At the hybrid DFT (HSE06) level, MgCu2Cl4 (space group Aem2, orthorhombic) (at 0.5 GPa) shows a calculated lowest direct bandgap of 2.955 eV.